Q: What does MEAM (force field) give for the Ni₂Co₂Fe(100) surface in #12 (14.2 Å film)?
A: The specific surface energy is 2.06 J m⁻².

Q: What does HSE give for F substituting for O (site 1 of 4) in Li2SrNb2O7 in Cmcm (1 in 14)?
A: The calculated largest eigenvalue gap in the neighborhood of the Fermi level is 2.681 eV and the calculated HOMO-LUMO gap is 0.000 eV.

Task: estimate the GGA-PBEsol result for a (111) film of Cu₃Au (about 11 Å thick).
Answer: WF 5.02 eV

Task: estimate the GGA-PBEsol result for BiAgKCsI₂Br₄ in #119.
Answer: average volume per atom 37.1 Å³ per atom

Q: What does r²SCAN give for the (100) surface of ZrPtSi2 in Pmn21 (4.1 Å film) (remark: doubtful: it includes the strain energy of another functional's geometry)?
A: The specific surface energy is 1.29 J m⁻².

Q: What does r²SCAN give for a neutral O monovacancy (site 4 of 4) in ZrO₂ in #12 (36-atom cell)?
A: The calculated largest eigenvalue gap in the neighborhood of the Fermi level is 2.745 eV and the calculated HOMO-LUMO gap is 2.020 eV.
When undoped ZrO2 (phase not stated) is measured, the band gap is 5.6 eV (nominal reported gap).

Q: What does optB86b-vdW give for the zinc blende Si₀.₅Ge₀.₅(110) surface (21.8 Å film, hydrogen-capped)?
A: The ionisation energy is 4.58 eV.

Task: estimate the GGA-PBE result for the WHfN₂(112̄0) surface in #187 (8.8 Å film).
Answer: density of states within about 0.2 eV of the Fermi energy 0.472 states/eV per atom

Q: What does DFT-LDA give for the WTiGe₂Si₂(110) surface in #22 (4.1 Å film)?
A: The density of states within about 0.2 eV of the Fermi energy is 0.552 states/eV per atom.

Task: estimate the rVV10 result for a sheet of BiAsSeTe₂ (remark: doubtful).
Answer: E_vac − E_CBM 4.97 eV

Task: estimate the DFT-LDA result for PbSnI6 in R3.
Answer: average electron effective mass 0.88 m0

Q: What does GGA-PBE give for the (110) surface of LiF in Fm-3m (10.1 Å film)?
A: The calculated energy gap is 6.09 eV.
In experiments on bulk LiF (Fm-3m), the band gap is 14.0 eV (approximate value).